With DD-PBE0 on HSE06 geometries, we obtain for the Ca-H pair (Ca_Al–H_i) in α-Al2O3 (space group R-3c) (charge +1, spin 1/2, about C1 symmetry, nucleus: Al with 6 O at 1.85 to 1.98 Å, 1.87 Å from the atom with the most spin) (remark: the isotropic part lacks core polarization) an isotropic component of the aluminum-27 hyperfine interaction of -13.5 MHz and a b(²⁷Al) = (A∥ − A_iso)/2 of 0.79 MHz.
Calculations on Hf on Al's site next to a vacancy of N in wurtzite AlN (space group P63mc) (charge +1, spin 1/2, about Cs symmetry, nucleus: Al with 3 N at 1.86 to 1.89 Å, 2.98 Å from the atom with the most spin) with HSE (remark: the isotropic part lacks core polarization) yield an isotropic component of the aluminum-27 hyperfine interaction of -29.4 MHz and a b(²⁷Al) = (A∥ − A_iso)/2 of -2.19 MHz.